Simulation summary

With DFT (r2SCAN), we obtain for InGaO2 in R32 a computed minimum direct band gap of 1.31 eV and a computed E_g^SOC of 1.12 eV.